At the r2SCAN+rVV10 level, Na2LaAcTe4 (P2/m) shows a formation energy of -1.6 eV/atom. According to r2SCAN, SrAg6In2 (P4/mmm) has a formation energy of -0.2 eV/atom.